Computed values

[r²SCAN] Y₂Zn₃Ga₅ (Ibam, no. 72): average atomic basin volume of yttrium from Bader analysis = 16.8 Å^3, average atomic basin volume of zinc from Bader analysis = 17.1 Å^3, average atomic basin volume of gallium from Bader analysis = 19.2 Å^3
[r2SCAN+rVV10] Rb₄SnSiSe₆ (P1, no. 1): formation energy = -1.10 eV per atom
[r²SCAN] ZnPuF₆·3H₂O (C2/c, no. 15): net spin moment = 0.24 μB/atom
[r²SCAN] MnNi₃Ga (C2/c, no. 15): largest sphere-integrated spin magnetic moment = 3.51 μ_B
[r²SCAN] Ag5ZnSb (P4/mmm): electronic density of states at the Fermi level N(EF) = 0.36 per eV per atom
[r²SCAN] La₂Au₄AlGe₃ (P4̄m2, no. 115): closest Au–Ge contact distance = 2.54 angstrom, closest Au–Al contact distance = 2.60 angstrom, closest La–Ge contact distance = 3.32 angstrom
[r2SCAN+rVV10] Tl₉CeTe₆ (I4/m, no. 87): volume = 32.9 Å3/atom
[r²SCAN] HfZrCo₂ (Fm3̄m, no. 225): volume = 16.2 Å3/atom